Relaxed structures from a DFT study of the reaction CH3* + H* → CH4(g) (recombinative desorption) at two top atoms that face each other across a trough (In-CH3 and Sb-H) on otherwise clean InSb(110)

They can include metastable forms and reference structures, such as a clean host or a free molecule. Learned potentials proposed many of the starting structures, and made any amorphous part.

A slab (CH16In30Sb30), relaxed in r2SCAN+rVV10 with the first 24 atoms held:
77
Lattice="13.8336 0 0 0 13.0424 0 0 0 27.5" pbc="T T F"
H 0 1.01 6
H 4.611 1.01 6
H 9.222 1.01 6
H 2.306 3.898 6.024
H 6.917 3.898 6.024
H 11.528 3.898 6.024
H 0 7.532 6
H 4.611 7.532 6
H 9.222 7.532 6
H 2.306 10.419 6.024
H 6.917 10.419 6.024
H 11.528 10.419 6.024
In 0 0 7.429
In 4.611 0 7.429
In 9.222 0 7.429
Sb 2.306 4.891 7.429
Sb 6.917 4.891 7.429
Sb 11.528 4.891 7.429
In 0 6.521 7.429
In 4.611 6.521 7.429
In 9.222 6.521 7.429
Sb 2.306 11.412 7.429
Sb 6.917 11.412 7.429
Sb 11.528 11.412 7.429
Sb 4.614 1.545 9.75
In 2.302 3.172 9.694
In 6.928 3.17 9.687
In 11.521 3.172 9.69
In 2.312 9.661 9.651
In 6.906 9.676 9.678
In 11.531 9.677 9.679
Sb 9.225 1.525 9.762
Sb 13.828 1.539 9.753
Sb 0 8.041 9.772
Sb 4.612 8.032 9.774
Sb 9.22 8.059 9.759
Sb 2.31 4.759 12.045
Sb 6.933 4.777 12.019
Sb 11.51 4.782 12.027
Sb 2.307 11.282 11.973
Sb 6.919 11.261 12.036
Sb 11.518 11.263 12.038
In 4.625 12.908 11.994
In 9.216 12.915 12.032
In 13.82 12.901 12
In -0.001 6.398 12.059
In 4.62 6.402 12.069
In 9.217 6.44 12.051
Sb 0.008 1.618 14.223
Sb 4.633 1.618 14.227
In 2.376 9.558 14.223
Sb 9.189 1.566 14.295
In 11.498 3.212 14.404
Sb 4.634 7.914 14.427
Sb -0.001 8.03 14.379
Sb 9.199 8.053 14.381
In 6.848 9.662 14.401
In 11.523 9.677 14.412
In 2.332 3.276 14.49
In 6.916 3.299 14.452
In 9.22 12.472 16.082
In 4.914 12.621 16.071
In 13.547 12.612 16.05
In 0.036 5.849 16.173
In 9.172 5.872 16.174
Sb 2.314 11.47 16.379
In 4.599 6.273 16.791
Sb 11.517 4.513 16.922
Sb 6.976 11.019 16.95
Sb 2.34 4.512 16.99
Sb 6.867 4.526 16.968
Sb 11.477 11.03 16.954
H 2.306 10.43 17.725
H 5.33 8.458 18.299
C 4.544 7.714 18.432
H 3.574 8.214 18.437
H 4.687 7.204 19.385
